Computed values

binary-encounter-Bethe (BEB) theory on G0W0 levels//ωB97X-D3(BJ) gives gaseous Ru(acac)2(CO)2 (name: bis(acetylacetonato)dicarbonylruthenium) (remark: not checked against measurements) a ⟨σ_ion v⟩ for Maxwellian electrons at kT_e = 2 eV of 1.4e-15 m³/s, a ⟨σ_ion v⟩ for Maxwellian electrons at kT_e = 3 eV of 9.7e-15 m³/s, a ⟨σ_ion v⟩ for Maxwellian electrons at kT_e = 5 eV of 5.8e-14 m³/s and a ⟨σ_ion v⟩ for Maxwellian electrons at kT_e = 10 eV of 3e-13 m³/s.

binary-encounter-Bethe (BEB) theory on G0W0 levels//ωB97X-D3(BJ) predicts that gaseous Hf(MeCp)Me(OMe) (name: methoxo(methyl)(methylcyclopentadienyl)hafnium) (remark: not checked against measurements) has a ⟨σ_ion v⟩ for Maxwellian electrons at kT_e = 2 eV of 2.2e-15 m³/s, a ⟨σ_ion v⟩ for Maxwellian electrons at kT_e = 3 eV of 1.1e-14 m³/s, a ⟨σ_ion v⟩ for Maxwellian electrons at kT_e = 5 eV of 5.3e-14 m³/s and a ⟨σ_ion v⟩ for Maxwellian electrons at kT_e = 10 eV of 2.3e-13 m³/s.

binary-encounter-Bethe (BEB) theory on G0W0 levels//ωB97X-D3(BJ) gives gaseous GeMe3(NCO) (name: (isocyanato)trimethylgermane) (remark: not checked against measurements) a ⟨σ_ion v⟩ for Maxwellian electrons at kT_e = 2 eV of 2.7e-16 m³/s, a ⟨σ_ion v⟩ for Maxwellian electrons at kT_e = 3 eV of 2.6e-15 m³/s, a ⟨σ_ion v⟩ for Maxwellian electrons at kT_e = 5 eV of 2e-14 m³/s and a ⟨σ_ion v⟩ for Maxwellian electrons at kT_e = 10 eV of 1.1e-13 m³/s.

binary-encounter-Bethe (BEB) theory on Hartree-Fock orbitals with an ωB97M-V threshold predicts that gaseous VO(OMe)2 (name: dimethoxooxovanadium) (remark: not checked against measurements; its ionization threshold is unsure) has a ⟨σ_ion v⟩ for Maxwellian electrons at kT_e = 2 eV of 1.8e-16 m³/s, a ⟨σ_ion v⟩ for Maxwellian electrons at kT_e = 3 eV of 1.6e-15 m³/s and a ⟨σ_ion v⟩ for Maxwellian electrons at kT_e = 5 eV of 1.2e-14 m³/s.

binary-encounter-Bethe (BEB) theory on G0W0 levels//ωB97X-D3(BJ) predicts that gaseous MoO(OH) (name: hydroxooxomolybdenum) (remark: not checked against measurements) has a ⟨σ_ion v⟩ for Maxwellian electrons at kT_e = 2 eV of 4e-16 m³/s, a ⟨σ_ion v⟩ for Maxwellian electrons at kT_e = 3 eV of 2.6e-15 m³/s, a ⟨σ_ion v⟩ for Maxwellian electrons at kT_e = 5 eV of 1.4e-14 m³/s and a ⟨σ_ion v⟩ for Maxwellian electrons at kT_e = 10 eV of 6.7e-14 m³/s.

binary-encounter-Bethe (BEB) theory on G0W0 levels//ωB97X-D3(BJ) gives gaseous AlCl2(hmds) (name: (bis(trimethylsilyl)amido)dichloroaluminium) (remark: not checked against measurements) a ⟨σ_ion v⟩ for Maxwellian electrons at kT_e = 2 eV of 7e-16 m³/s, a ⟨σ_ion v⟩ for Maxwellian electrons at kT_e = 3 eV of 6.6e-15 m³/s, a ⟨σ_ion v⟩ for Maxwellian electrons at kT_e = 5 eV of 4.7e-14 m³/s and a ⟨σ_ion v⟩ for Maxwellian electrons at kT_e = 10 eV of 2.6e-13 m³/s.

binary-encounter-Bethe (BEB) theory on Hartree-Fock orbitals with an ωB97M-V threshold predicts that gaseous Se(OiPr)2 (name: diisopropoxoselenium) (remark: not checked against measurements) has a ⟨σ_ion v⟩ for Maxwellian electrons at kT_e = 2 eV of 5.5e-16 m³/s, a ⟨σ_ion v⟩ for Maxwellian electrons at kT_e = 3 eV of 4e-15 m³/s, a ⟨σ_ion v⟩ for Maxwellian electrons at kT_e = 5 eV of 2.6e-14 m³/s and a ⟨σ_ion v⟩ for Maxwellian electrons at kT_e = 10 eV of 1.4e-13 m³/s.

binary-encounter-Bethe (BEB) theory on G0W0 levels//ωB97X-D3(BJ) predicts that gaseous cod (name: 1,5-cyclooctadiene) (remark: not checked against measurements) has a ⟨σ_ion v⟩ for Maxwellian electrons at kT_e = 2 eV of 5.9e-16 m³/s, a ⟨σ_ion v⟩ for Maxwellian electrons at kT_e = 3 eV of 4.6e-15 m³/s, a ⟨σ_ion v⟩ for Maxwellian electrons at kT_e = 5 eV of 2.9e-14 m³/s and a ⟨σ_ion v⟩ for Maxwellian electrons at kT_e = 10 eV of 1.5e-13 m³/s.

binary-encounter-Bethe (BEB) theory on G0W0 levels//ωB97X-D3(BJ) predicts that gaseous SnHF2 (name: difluorohydridotin) (remark: not checked against measurements) has a ⟨σ_ion v⟩ for Maxwellian electrons at kT_e = 2 eV of 8.1e-17 m³/s, a ⟨σ_ion v⟩ for Maxwellian electrons at kT_e = 3 eV of 7.9e-16 m³/s, a ⟨σ_ion v⟩ for Maxwellian electrons at kT_e = 5 eV of 6.1e-15 m³/s and a ⟨σ_ion v⟩ for Maxwellian electrons at kT_e = 10 eV of 3.6e-14 m³/s.

binary-encounter-Bethe (BEB) theory on G0W0 levels//ωB97X-D3(BJ) predicts that gaseous Mn(iPr-amd)2 (name: bis(N,N'-diisopropylacetamidinato)manganese) (remark: not checked against measurements) has a ⟨σ_ion v⟩ for Maxwellian electrons at kT_e = 2 eV of 2.2e-15 m³/s, a ⟨σ_ion v⟩ for Maxwellian electrons at kT_e = 3 eV of 1.4e-14 m³/s, a ⟨σ_ion v⟩ for Maxwellian electrons at kT_e = 5 eV of 8.4e-14 m³/s and a ⟨σ_ion v⟩ for Maxwellian electrons at kT_e = 10 eV of 4.2e-13 m³/s.

binary-encounter-Bethe (BEB) theory on G0W0 levels//ωB97X-D3(BJ) predicts that gaseous Ir(EtCp)(cod) (name: (1,5-cyclooctadiene)(ethylcyclopentadienyl)iridium) (remark: not checked against measurements) has a ⟨σ_ion v⟩ for Maxwellian electrons at kT_e = 2 eV of 2.8e-15 m³/s, a ⟨σ_ion v⟩ for Maxwellian electrons at kT_e = 3 eV of 1.6e-14 m³/s, a ⟨σ_ion v⟩ for Maxwellian electrons at kT_e = 5 eV of 8.5e-14 m³/s and a ⟨σ_ion v⟩ for Maxwellian electrons at kT_e = 10 eV of 3.8e-13 m³/s.

binary-encounter-Bethe (BEB) theory on G0W0 levels//ωB97X-D3(BJ) predicts that gaseous In(EtCp)Me2 (name: (ethylcyclopentadienyl)dimethylindium) (remark: not checked against measurements) has a ⟨σ_ion v⟩ for Maxwellian electrons at kT_e = 2 eV of 1.4e-15 m³/s, a ⟨σ_ion v⟩ for Maxwellian electrons at kT_e = 3 eV of 8.5e-15 m³/s, a ⟨σ_ion v⟩ for Maxwellian electrons at kT_e = 5 eV of 4.7e-14 m³/s and a ⟨σ_ion v⟩ for Maxwellian electrons at kT_e = 10 eV of 2.2e-13 m³/s.

binary-encounter-Bethe (BEB) theory on G0W0 levels//ωB97X-D3(BJ) gives gaseous Ni(OH) (name: hydroxonickel) (remark: not checked against measurements) a ⟨σ_ion v⟩ for Maxwellian electrons at kT_e = 2 eV of 2.9e-16 m³/s, a ⟨σ_ion v⟩ for Maxwellian electrons at kT_e = 3 eV of 1.9e-15 m³/s, a ⟨σ_ion v⟩ for Maxwellian electrons at kT_e = 5 eV of 1e-14 m³/s and a ⟨σ_ion v⟩ for Maxwellian electrons at kT_e = 10 eV of 4.7e-14 m³/s.

binary-encounter-Bethe (BEB) theory on G0W0 levels//ωB97X-D3(BJ) predicts that gaseous RuH2(CO)4 (name: tetracarbonyldihydridoruthenium) (remark: not checked against measurements) has a ⟨σ_ion v⟩ for Maxwellian electrons at kT_e = 2 eV of 3.7e-16 m³/s, a ⟨σ_ion v⟩ for Maxwellian electrons at kT_e = 3 eV of 3e-15 m³/s, a ⟨σ_ion v⟩ for Maxwellian electrons at kT_e = 5 eV of 2e-14 m³/s and a ⟨σ_ion v⟩ for Maxwellian electrons at kT_e = 10 eV of 1.1e-13 m³/s.

binary-encounter-Bethe (BEB) theory on G0W0 levels//ωB97X-D3(BJ) predicts that gaseous WCl5(NiPr2) (name: pentachloro(diisopropylamido)tungsten) (remark: not checked against measurements) has a ⟨σ_ion v⟩ for Maxwellian electrons at kT_e = 2 eV of 9.1e-16 m³/s, a ⟨σ_ion v⟩ for Maxwellian electrons at kT_e = 3 eV of 8.2e-15 m³/s, a ⟨σ_ion v⟩ for Maxwellian electrons at kT_e = 5 eV of 5.6e-14 m³/s and a ⟨σ_ion v⟩ for Maxwellian electrons at kT_e = 10 eV of 3e-13 m³/s.

binary-encounter-Bethe (BEB) theory on G0W0 levels//ωB97X-D3(BJ) predicts that gaseous IrCp(CO)(NCMe) (name: (acetonitrile)(carbonyl)(cyclopentadienyl)iridium) (remark: not checked against measurements) has a ⟨σ_ion v⟩ for Maxwellian electrons at kT_e = 2 eV of 1.5e-15 m³/s, a ⟨σ_ion v⟩ for Maxwellian electrons at kT_e = 3 eV of 8.7e-15 m³/s, a ⟨σ_ion v⟩ for Maxwellian electrons at kT_e = 5 eV of 4.6e-14 m³/s and a ⟨σ_ion v⟩ for Maxwellian electrons at kT_e = 10 eV of 2.1e-13 m³/s.